Simulation summary

With HSE06 on r2SCAN geometries, we obtain for an O atom (bonded to 3 In and 1 Zn; 3.28 Å from the defect) at interstitial H (charge +1; as a hydroxyl; nearest metals In at 2.6 Å, Zn at 2.6 Å, In at 2.7 Å, In at 2.8 Å and Ga at 3.2 Å) in amorphous In-Ga-Zn oxide (In:Ga:Zn = 4:1:1) (remark: such values missed their lab check; a learned potential made the glass) a ¹⁷O C_Q of 2.03 MHz.
With HSE06 on r2SCAN geometries, we obtain for an O atom (of a hydroxyl; neighbours Ga at 2.00 Å (which has 5 O), In at 2.28 Å (5 O); H at 0.982 Å; 0.98 Å from the defect) at interstitial H (charge +1; as a hydroxyl; nearest metals Ga at 2.4 Å, In at 2.6 Å, Ga at 2.8 Å, Ga at 2.9 Å and Zn at 3.0 Å) in InGaZnO4 (amorphous) (remark: such values missed their lab check; a learned potential made the glass; includes a lasting rearrangement of the glass) a ¹⁷O C_Q of 6.78 MHz and a quadrupole asymmetry parameter η of 0.70.
With HSE06 on r2SCAN geometries, we obtain for an O atom (bonded to 2 Ga and 2 Zn at 1.88 to 2.24 Å) in amorphous In-Ga-Zn-O (In:Ga:Zn = 1:3:2) (sample 1, generated by quenching, no defect introduced) (remark: such values missed their lab check; a learned potential made the glass) a ¹⁷O C_Q of 3.78 MHz.
Calculations on an O atom (bonded to 2 In and 1 Zn at 1.93 to 2.13 Å) in amorphous In-Ga-Zn-O (In:Ga:Zn = 4:2:3) (sample 4, generated by quenching, no defect introduced) with r2SCAN with semicore states (remark: such values missed their lab check; a learned potential made the glass) yield a ¹⁷O C_Q of 4.49 MHz.
Calculations on an O atom (bonded to 2 In and 1 Zn; 3.32 Å from the defect) at interstitial H (charge -1; as a hydroxyl; nearest metals Zn at 2.3 Å, Ga at 2.4 Å, Zn at 2.7 Å, In at 2.8 Å and Ga at 2.8 Å) in amorphous In-Ga-Zn-O (In:Ga:Zn = 3:1:2) with r²SCAN (remark: such values missed their lab check; a learned potential made the glass; it may ionize in a larger cell; metals trap two of the electrons, and in HSE06 such forms are almost never as stable as charge +1; includes a lasting rearrangement of the glass) yield a ¹⁷O C_Q of 5.31 MHz and a quadrupole asymmetry parameter η of 0.51.
Calculations on an O atom (bonded to 3 Ga at 1.85 to 1.98 Å) in Ga2O3 (amorphous) (sample 2, generated by quenching, no defect introduced) with LAK on r2SCAN geometries (remark: such values missed their lab check; a learned potential made the glass) yield a ¹⁷O C_Q of 3.65 MHz.
With r²SCAN, we obtain for an O atom (bonded to 4 Zn; 3.33 Å from the defect) at an O vacancy holding one H (charge -1; as H on metal; the missing O was bonded to 1 In and 3 Zn; nearest metals Zn at 1.5 Å, Zn at 1.7 Å, Zn at 1.8 Å, Zn at 2.6 Å and Zn at 2.9 Å) in amorphous In-Zn oxide (In:Zn = 1:3) (remark: such values missed their lab check; a learned potential made the glass; metals trap two of the electrons, and in HSE06 such forms are almost never as stable as charge +1) a ¹⁷O C_Q of -1.76 MHz and a quadrupole asymmetry parameter η of 0.74.
Calculations on an O atom (bonded to 4 In at 2.07 to 2.32 Å) in amorphous In-Ga-Zn-O (In:Ga:Zn = 2:2:1) (sample 4, generated by quenching, no defect introduced) with r2SCAN with semicore states (remark: such values missed their lab check; a learned potential made the glass) yield a ¹⁷O C_Q of 3.14 MHz.
Calculations on an O atom (bonded to 2 In and 1 Ga; 3.92 Å from the defect) at interstitial H (charge +1; as a hydroxyl; nearest metals Ga at 2.4 Å, Zn at 2.7 Å, In at 2.7 Å, Ga at 2.8 Å and In at 3.0 Å) in amorphous In-Ga-Zn-O (In:Ga:Zn = 1:2:1) with r²SCAN (remark: such values missed their lab check; a learned potential made the glass) yield a ¹⁷O C_Q of 5.14 MHz and a quadrupole asymmetry parameter η of 0.63.
Calculations on an O atom (bonded to 4 Zn at 1.93 to 2.08 Å) in amorphous In-Ga-Zn-O (In:Ga:Zn = 1:1:2) (sample 5, generated by quenching, no defect introduced) with HSE06 on r2SCAN geometries (remark: such values missed their lab check; a learned potential made the glass) yield a ¹⁷O C_Q of 1.74 MHz.
With HSE06 on r2SCAN geometries, we obtain for an O atom (bonded to 4 Ga; to 3 Ga without the defect; 3.70 Å from the defect) at an O vacancy holding one H (charge +1; as H on metal; the missing O was bonded to 3 Ga; nearest metals Ga at 1.7 Å, Ga at 1.8 Å, Ga at 2.2 Å, Ga at 3.5 Å and Ga at 3.5 Å) in amorphous Ga-Zn oxide (Ga:Zn = 5:1) (remark: such values missed their lab check; a learned potential made the glass) a ¹⁷O C_Q of 3.42 MHz.
Calculations on an O atom (bonded to 2 In and 2 Ga; 3.55 Å from the defect) at an O vacancy holding two H (charge +2; as one H on metal and a hydroxyl; the missing O was bonded to 3 Ga; nearest metals Ga at 1.8 Å, Ga at 2.4 Å, Ga at 2.8 Å, Ga at 2.9 Å and Ga at 3.1 Å) in amorphous In-Ga-Zn-O (In:Ga:Zn = 1:4:1) with LAK on r2SCAN geometries (remark: such values missed their lab check; a learned potential made the glass; the sign means little, as η is near 1) yield a ¹⁷O C_Q of -1.91 MHz.
Calculations on an O atom (bonded to 1 In and 2 Ga; 3.00 Å from the defect) at an O vacancy (charge +2; the missing O was bonded to 3 In and 1 Ga; nearest metals Ga at 1.9 Å, In at 2.3 Å, In at 2.5 Å, In at 2.5 Å and In at 3.4 Å) in a-InGaO (In:Ga = 3:1) with HSE06 on r2SCAN geometries (remark: such values missed their lab check; a learned potential made the glass; includes a lasting rearrangement of the glass) yield a ¹⁷O C_Q of 6.27 MHz.
Calculations on an O atom (bonded to 1 In, 1 Ga and 2 Zn at 1.92 to 2.14 Å) in amorphous In-Ga-Zn oxide (In:Ga:Zn = 2:1:1) (defect-free, quenched sample 5) with r2SCAN with semicore states (remark: such values missed their lab check; a learned potential made the glass) yield a ¹⁷O C_Q of -3.36 MHz.
With r2SCAN with semicore states, we obtain for an O atom (bonded to 2 Ga and 2 Zn at 1.84 to 2.13 Å) in a-GaZnO (Ga:Zn = 1:5) (sample 1, generated by quenching, no defect introduced) (remark: such values missed their lab check; a learned potential made the glass) a ¹⁷O C_Q of 0.71 MHz.
With r²SCAN, we obtain for an O atom (bonded to 2 In and 1 Ga; 3.68 Å from the defect) at interstitial H (charge +1; as a hydroxyl; nearest metals In at 2.5 Å, In at 2.7 Å, In at 2.7 Å, In at 2.9 Å and Ga at 2.9 Å) in amorphous In-Ga-Zn-O (In:Ga:Zn = 3:2:1) (remark: such values missed their lab check; a learned potential made the glass) a ¹⁷O C_Q of 5.75 MHz and a quadrupole asymmetry parameter η of 0.07.